DFT results

RPBE//rev-vdW-DF2 predicts that CHCHCCHCH adsorption on Ni-terminated δ-Ni2Si(100), axes ordered b < a < c (remark: the same calculation in rev-vdW-DF2 missed its lab check) has a formation energy (against CH4(g) and H2(g)) of 7.24 eV.